First-principles data

ThReSi (P4/nmm) / GGA-PBE / D$_{calc}$ 11.78 g/cm³ / ΔE vs. competing phases 87 meV atom⁻¹ / E$_{coh}$ per atom 6.70 eV per atom / density of states at the Fermi energy 0.80 per eV per atom